Compound  Symmetry  Case  Functional  Remark  Result
orthorhombic nickel trialuminide  Pmmm  ε_biax = +1.6% in the (001) plane, all other strains zero  PET-OMAD-S (machine-learned potential)  -  lowest optical phonon at the zone centre (negative if imaginary) 142.4 cm⁻¹
tetragonal Hg4AgAl3  P4/mmm  -  PBEsol  -  lowest optical phonon at the zone centre (negative if imaginary) -28.75 cm⁻¹
SrSc2HfO6  P-6m2  -  PET-OMat-S (machine-learned potential)  -  lowest optical phonon at the zone centre (negative if imaginary) -282.1 cm⁻¹
IrRuNi4Al6  I4mm  -  PET-OMat-S (machine-learned potential)  -  lowest optical phonon at the zone centre (negative if imaginary) 112.0 cm⁻¹
tetragonal YbZnSbF  P4/nmm  -  SevenNet-0 (machine-learned potential)  doubtful: it relaxed to a cell whose proportions differ from the given one's by over 8%  lowest optical phonon at the zone centre (negative if imaginary) 17.18 cm⁻¹
triclinic ordered Ta0.5Nb0.5Pt7  P-1  -  SevenNet-0 (machine-learned potential)  -  lowest optical phonon at the zone centre (negative if imaginary) 46.82 cm⁻¹
tetragonal Au3PSe4  I-42m  -  vdW-DF3-opt1  -  lowest optical phonon at the zone centre (negative if imaginary) -29.44 cm⁻¹
monoclinic LiH2I  P21/m  -  rev-vdW-DF2  -  lowest optical phonon at the zone centre (negative if imaginary) -98.27 cm⁻¹
tetragonal CdCu4S5  I-4  -  MACE-MPA-0 (machine-learned potential)  -  lowest optical phonon at the zone centre (negative if imaginary) 68.56 cm⁻¹
monoclinic C6H4Br2O2Se  Pc  at p = 0.5 GPa  rVV10  -  lowest optical phonon at the zone centre (negative if imaginary) 26.39 cm⁻¹
TiPt7  P-6m2  -  PET-OMat-S (machine-learned potential)  -  lowest optical phonon at the zone centre (negative if imaginary) 49.15 cm⁻¹
trigonal InGa7Se7S  P3m1  -  PET-OMAD-S+D3(BJ) (machine-learned potential)  -  lowest optical phonon at the zone centre (negative if imaginary) 15.11 cm⁻¹
orthorhombic Ag3BrI2  Imm2  -  r2SCAN  -  lowest optical phonon at the zone centre (negative if imaginary) 19.40 cm⁻¹
tetragonal Sc3PtMn2  P4/mmm  -  HSE06  -  lowest optical phonon at the zone centre (negative if imaginary) 85.52 cm⁻¹
cubic ZrFeRhIn  F-43m  -  PBEsol  -  lowest optical phonon at the zone centre (negative if imaginary) 189.0 cm⁻¹
Cd6Co  R-3  -  HSE12s  doubtful  lowest optical phonon at the zone centre (negative if imaginary) 60.51 cm⁻¹
LiLaTe2  R-3m  -  r2SCAN  -  lowest optical phonon at the zone centre (negative if imaginary) 87.18 cm⁻¹
monoclinic Ga2ScAlO6  C2/m  -  PBEsol  -  lowest optical phonon at the zone centre (negative if imaginary) -95.20 cm⁻¹; mean electronic relative permittivity 4.465; long-wavelength refractive index (mean over directions) 2.113
Ti4CdC3  P63/mmc  -  PET-OMAD-S (machine-learned potential)  -  lowest optical phonon at the zone centre (negative if imaginary) 38.77 cm⁻¹
orthorhombic Ca2PtAu  Amm2  uniaxial [100] strain of +1.2%  PBEsol  -  lowest optical phonon at the zone centre (negative if imaginary) 67.80 cm⁻¹
monoclinic Mg2BeCd2HgS6  Pm  -  PET-OMat-S (machine-learned potential)  -  lowest optical phonon at the zone centre (negative if imaginary) 27.11 cm⁻¹
Pb5SnTe6  C2/m  -  MACE-MPA-0 (machine-learned potential)  -  lowest optical phonon at the zone centre (negative if imaginary) 24.78 cm⁻¹
monoclinic K2AcBiS4  P2/m  -  PET-MAD-S 1.6 (machine-learned potential)  -  lowest optical phonon at the zone centre (negative if imaginary) -27.85 cm⁻¹
HgAsP  P3m1  -  vdW-DF3-opt1  -  lowest optical phonon at the zone centre (negative if imaginary) 16.04 cm⁻¹
trigonal Se  P3121  +4.5% uniaxial strain along [11-20], other dimensions held  vdW-DF2  -  lowest optical phonon at the zone centre (negative if imaginary) 85.62 cm⁻¹
hexagonal MgCdCu3Sn  P63mc  -  PET-OMAD-S (machine-learned potential)  -  lowest optical phonon at the zone centre (negative if imaginary) 59.69 cm⁻¹
monoclinic In2BPAs2  Pm  -  PET-OMAD-S (machine-learned potential)  -  lowest optical phonon at the zone centre (negative if imaginary) 30.76 cm⁻¹
Co2Ag  I4/mmm  -  PET-OMat-S (machine-learned potential)  -  lowest optical phonon at the zone centre (negative if imaginary) 110.1 cm⁻¹
Hf4Mo3  C2/m  -  PET-OMat-S (machine-learned potential)  -  lowest optical phonon at the zone centre (negative if imaginary) 84.12 cm⁻¹
cubic Zn2AgS4  Fd-3m  -  SevenNet-0 (machine-learned potential)  -  lowest optical phonon at the zone centre (negative if imaginary) 30.91 cm⁻¹
LiAuZn2Ge  I4mm  -  r2SCAN  -  lowest optical phonon at the zone centre (negative if imaginary) 76.48 cm⁻¹
CuAgSb2N4  I-4  -  MACE-MPA-0 (machine-learned potential)  -  lowest optical phonon at the zone centre (negative if imaginary) 55.18 cm⁻¹